Computed values

C2H10F10N2Np2 (C2/c) | r2SCAN+rVV10 | number of 2p electrons per nitrogen atom in filled states: 3.9 | centre of gravity of the occupied N 2p states with respect to the top of the valence band: -7.77 eV | number of 1s electrons per hydrogen atom in filled states: 0.5 | centre of gravity of the occupied H 1s states with respect to the top of the valence band: -6.84 eV | number of 6d electrons per neptunium atom in filled states: 1.1 | centre of gravity of the occupied Np 6d states with respect to the top of the valence band: -5.11 eV
CaMgSn6 (P4/mmm) | r2SCAN meta-GGA | number of 5s electrons per tin atom in filled states: 1.7 | E_F-referenced center of mass of the occupied Sn 5s partial DOS: -6.79 eV | number of 5p electrons per tin atom in filled states: 2.7 | E_F-referenced center of mass of the occupied Sn 5p partial DOS: -3.10 eV
RhBiSb (P2_1/c) | r2SCAN meta-GGA | number of 5s electrons per antimony atom in filled states: 1.7 | E_F-referenced center of mass of the occupied Sb 5s partial DOS: -9.55 eV | number of 5p electrons per antimony atom in filled states: 3.2 | E_F-referenced center of mass of the occupied Sb 5p partial DOS: -3.31 eV
La2Pd3Cu (Pmm2) | r2SCAN meta-GGA | number of 5d electrons per lanthanum atom in filled states: 2.0 | E_F-referenced center of mass of the occupied La 5d partial DOS: -2.52 eV | number of 4f electrons per lanthanum atom in filled states: 0.2 | E_F-referenced center of mass of the occupied La 4f partial DOS: -2.25 eV | number of 4d electrons per palladium atom in filled states: 9.3 | E_F-referenced center of mass of the occupied Pd 4d partial DOS: -3.00 eV
Ag3Ni2PtO6 (C2/m) | r2SCAN+U | number of 4d electrons per silver atom in filled states: 9.7 | E_F-referenced center of mass of the occupied Ag 4d partial DOS: -3.60 eV | number of 3d electrons per nickel atom in filled states: 8.2 | E_F-referenced center of mass of the occupied Ni 3d partial DOS: -2.93 eV | number of 5d electrons per platinum atom in filled states: 7.6 | E_F-referenced center of mass of the occupied Pt 5d partial DOS: -3.93 eV
Ba3ScTa2O9 (P-3m1) | r2SCAN meta-GGA | number of 2p electrons per oxygen atom in filled states: 5.0 | E_F-referenced center of mass of the occupied O 2p partial DOS: -5.84 eV
AcTiAsO2 (Cmcm) | r2SCAN meta-GGA | number of 6d electrons per actinium atom in filled states: 1.3 | E_F-referenced center of mass of the occupied Ac 6d partial DOS: -4.12 eV | number of 5f electrons per actinium atom in filled states: 0.5 | E_F-referenced center of mass of the occupied Ac 5f partial DOS: -3.53 eV | number of 3d electrons per titanium atom in filled states: 2.4 | E_F-referenced center of mass of the occupied Ti 3d partial DOS: -3.24 eV
SrCrC (P4/nmm) | r2SCAN+rVV10 | number of 3d electrons per chromium atom in filled states: 5.1 | E_F-referenced center of mass of the occupied Cr 3d partial DOS: -2.59 eV | number of 2p electrons per carbon atom in filled states: 3.5 | E_F-referenced center of mass of the occupied C 2p partial DOS: -3.79 eV